[optPBE-vdW] Pb3Sn2S3Se2 (I4mm), (110) surface, 11.8 Å film (remark: doubtful: it includes the strain energy of another functional's geometry): surface energy σ = 0.28 J m⁻²
[EAM (force field)] PtAgCu5Al (11-20) (R3m), 10.4-Å-thick slab: surface energy σ = 1.47 J m⁻²
[MACE-MPA-0 (machine-learned potential)] GaAl2B2N5 (010) (Imm2), 14.3-Å-thick slab: surface energy σ = 2.44 J m⁻²
[PET-OMat-S (machine-learned potential)] RuNi2Cu (11-20) (R3m), 6.4-Å-thick slab: surface energy σ = 2.22 J m⁻²
[DFT (PBEsol)] Pt2Ni3Al5 (101) (P4/mmm), 11.6-Å-thick slab: surface energy σ = 2.26 J m⁻²
[HSE06 hybrid DFT] Mn2ZnC (11-20) (R-3m), 4.2-Å-thick slab (remark: doubtful: it includes the strain energy of another functional's geometry): surface energy σ = 1.87 J m⁻²
[SevenNet-0 (machine-learned potential)] In2S (P31m), (10-10) surface, 11.4 Å film (remark: doubtful): surface energy σ = 0.15 J m⁻²
[DFT (PBEsol)] MgBi2 (C2/m), (100) surface, 10.2 Å film: surface energy σ = 0.45 J m⁻²